DFT results

CH3CNHCH on Ru(10-15) | rev-vdW-DF2 (remark: this method missed its lab check; some starts fell apart, so it may be short-lived) | ΔEf (vs. CH4(g), NH3(g), H2(g)) 2.15 eV
antipolar Pbca Hf0.5Zr0.5O2 (100) slab in vacuum (3 cation layers), Miller indices referred to a 10.0 × 5.2 × 5.1 Å cell, alternating Hf and Zr planes, clean surface | r2SCAN+rVV10 (remark: not checked against measurements; it may have no barrier to the lower form; only metastable) | mean cation–O bond length for 2-coordinate O on the lower-vacuum-level side 1.98 Å | average Bader charge of O bonded to 2 cations at the surface with the lower vacuum level -1.23 e | mean cation–O bond length for 4-coordinate O on the lower-vacuum-level side 2.23 Å | average Bader charge of O bonded to 4 cations at the surface with the lower vacuum level -1.37 e